Computed values

| compound | symmetry | theory | remark | mixing energy relative to Sb2SSeTe and Bi2SSeTe in the P21/m structure [meV/atom] |
|---|---|---|---|---|
| BiSSbSeTe | Pm | r2SCAN+D4 | doubtful: it includes the strain energy of another functional's geometry | 0.881 |